Computed values

At the DFT-HSE06 level, Re_W in free-standing monolayer 2H-WSe₂ under 2% biaxial compressive strain (remark: a hybrid suits the metal reservoir poorly; not checked against measurements) shows a formation energy for charge state q = 0, with μ_Re from hexagonal close-packed Re and μ_W from body-centered cubic W of 1.52 eV. According to rev-vdW-DF2, Nb on Mo's site beside N on S's site in free-standing monolayer 2H-MoS2 (remark: a lower bound, as the guest's own compounds aren't counted; not checked against measurements) has an E_form (neutral, Mo-rich, Nb ref. bcc Nb, N ref. N₂ gas) of -0.19 eV and an E_form (neutral, S-rich, Nb ref. bcc Nb, N ref. N₂ gas) of -1.53 eV. At the rev-vdW-DF2 level, oxygen on the nitrogen site in freestanding monolayer h-BN (remark: a lower bound, as the guest's own compounds aren't counted; not checked against measurements) shows a neutral defect formation energy (B-rich, O from O₂ gas) of -1.20 eV and a neutral defect formation energy (N-rich, O from O₂ gas) of 1.35 eV. According to DFT-HSE06, a vacancy of S in free-standing monolayer WS2 (2H) under 2% biaxial tension (remark: not checked against measurements) has a neutral-defect formation energy with μ_S from α-S of 3.41 eV, a formation energy of the neutral defect under W-rich conditions of 2.06 eV and a formation energy of the neutral defect under S-rich conditions of 3.41 eV.